{"formula": "3R-ZrCl2", "xc": "revPBE+D3", "E_form [eV per atom]": -1.81, "observed": "ZrCl2 (phase not stated): formation enthalpy = -502 kJ/mol, or -1.734 eV/atom (298.15 K)"}
{"formula": "monoclinic AuCl3", "sg": "P21/c, No. 14", "xc": "r²SCANh", "calculated minimum vertical gap between the valence and conduction bands [eV]": 2.38}